| Formula | Space group | Case | Theory | Remark | Result |
|---|---|---|---|---|---|
| Sr4ThO2(O2)4 | #87 | - | r2SCAN | - | cell volume per atom 14.1 Å³ per atom |
| LiGdSn | #186 | - | r2SCAN | the magnetic order is undecided | maximum local magnetic moment 7.19 μ_B; magnetization 0.00 T; absolute value of the spin polarization at E_F 2 %; ferromagnetic stabilization energy relative to the lowest competing magnetic order -9 meV per magnetic atom |
| Ti7Nb2N9 | Fm-3m | (100) surface | r2SCAN | - | surface formation energy 1.42 J m-2 |
| CaCoSi | #62 | - | r2SCAN | - | cell volume per atom 16.7 Å³ per atom |
| LiSrCo25Ni15Al4B12 | #160 | - | r2SCAN | - | maximum local magnetic moment 1.58 μ_B; magnetization 0.77 T; absolute value of the spin polarization at E_F 40 %; ferromagnetic stabilization energy relative to the lowest competing magnetic order 12 meV per magnetic atom |
| Mg13NbV6F40 | Pmmm | - | r²SCAN+U | - | formation enthalpy -3.50 eV/atom |
| WPd3 | #166 | - | r2SCAN | - | density 13.82 g/cm3; E_hull (compound itself excluded from the hull) 92 meV atom⁻¹; cohesive energy of the solid 5.06 eV/atom; N(E_F) 1.17 per eV per atom |
| YZnAsS | #156 | - | HSE06 | - | net spin moment 0.00 μ_B/atom |